## Al$_2$Sc$_2$Li$_4$Se$_3$S$_5$ (space group P1)
PET-MAD-S 1.6+D3(BJ) (machine-learned potential) results
Voigt–Reuss–Hill shear modulus: 15.08 GPa
Young's modulus (Voigt–Reuss–Hill average): 40.28 GPa
ν (Hill average): 0.336
polycrystalline longitudinal sound velocity: 4.789 km s⁻¹
polycrystalline shear wave velocity: 2.380 km s⁻¹
Debye temperature from elastic constants: 283.0 K

## Sn$_2$CdPbS$_4$ (space group Imma), at the lattice parameters of PbCdSn$_2$Se$_4$
DFT-HSE06 results
calculated minimum vertical band gap: 0.619 eV

## Fe$_3$UB$_2$ (space group P6/mmm), +4.5% biaxial strain parallel to (0001), zero out-of-plane strain
DFT-HSE06 results
elastic strain energy: 84.00 meV per atom
average in-plane stress (σ$_{xx}$ + σ$_{yy}$)/2 (tensile > 0): 26.19 GPa

## NiPt$_6$Fe$_5$ (space group Cmmm)
PET-OMat-S (machine-learned potential) results
bulk modulus B: 194 GPa

## Cu$_2$BaGeS$_4$ (space group I$\bar{4}$2m)
rSCAN results
enthalpy of formation: -0.91 eV per atom

## MgSbTe$_2$Cl (space group C2/m)
mBEEF results
volume per atom: 31.6 Å³/atom

## Co$_2$PtFeMn$_2$ (space group P4mm)
WC results
remark: doubtful: it includes the strain energy of another functional's geometry
enthalpy of formation: -0.02 eV per atom

## Zn$_3$Pb$_4$Se$_7$ (space group R3m)
DFT-PBEsol results
a: 4.031 Å
c: 70.82 Å
mass per unit volume: 7.885 g/cm³
average nearest-neighbor distance: 2.826 Å
shortest Pb–neighbor distance in the first coordination shell: 2.988 Å
d$_{max}$ from Pb to its first coordination shell: 3.037 Å

## Zr3TaSn2 (space group P-3m1)
SG4 results
volume per atom: 20.7 Å³/atom

## Cd$_6$S$_2$SeTe$_3$ (space group P3m1), -1.6% biaxial strain parallel to (10$\bar{1}$0)
DFT-r2SCAN results
volume per atom: 30.3 Å³/atom

## SnPb$_2$SrTe$_4$ (space group P4/mmm)
DFT-PBEsol results
m$_h$* (harmonic average over directions): 0.135 m_e

## SnZnV$_4$C$_2$ (space group P$\bar{6}$m2)
RPA@r²SCAN results
enthalpy of formation: -0.38 eV per atom

## 6H-Ta$_2$Ba$_4$O$_9$ (space group P6$_3$/m), -2.4% strain applied along the [1$\bar{1}$00] axis
DFT-HSE06 results
average lateral strain: 0.823 %

## AgHS (space group Pmc21)
DFT (LDA) results
volume per atom: 15.6 Å³/atom

## Ni$_5$Ir (space group P$\bar{6}$2m), at 4 GPa
DFT-r2SCAN results
volume per atom: 11.1 Å³/atom

## FeRuMg$_2$O$_6$ (space group R3), R3 ordered phase, 100% dissimilar pairs
DFT-r2SCAN results
remark: doubtful: the run may have ended in a false, metastable or unconverged electronic or spin state
magnetization M: 0.40 μB/atom

## C4F6 (space group R-3m), +3% biaxial strain in the (0001) plane, other dimensions held
r²SCAN+D3(BJ) results
elastic strain energy: 1.063 meV per atom
average in-plane stress (σ$_{xx}$ + σ$_{yy}$)/2 (tensile > 0): 0.380 GPa

## Pt$_2$Nb$_3$Hf$_3$ (space group Pmm2), -1.5% strain applied along the [010] axis
DFT-r2SCAN results
average DOS within approximately ±0.2 eV of the Fermi level: 0.573 states/eV per atom
elastic strain energy: 3.929 meV per atom
stress along the uniaxial loading direction (positive for tension): -4.675 GPa

## Sn$_2$CdO$_2$Cl$_2$ (space group C2/m)
DFT-HSE06 results
calculated energy band gap: 2.88 eV

## VKCsF$_2$Br$_4$ (space group I$\bar{4}$m2), at the lattice parameters of CsRbVF$_2$Br$_4$
MS2 results
maximum site-projected spin moment: 0.948 μ_B

## Sn$_2$MgPbSeS$_3$ (space group Cm)
PET-OMat-S (machine-learned potential) results
bulk modulus B: 36 GPa

## Ni$_4$RuPt$_3$ (space group Pmm2)
DFT-PBEsol results
remark: without LO-TO splitting
highest-frequency Γ mode without LO–TO splitting: 257 cm⁻¹

## Zn$_5$HgS$_5$Se (space group P3m1)
DFT-r2SCAN results
m$_h$* (harmonic average over directions): 0.527 m_e
median optical transition energy: 6.306 eV

## CrMnNb$_4$B$_4$ (space group P4/m)
MACE-MPA-0 (machine-learned potential) results
enthalpy of formation: -0.67 eV per atom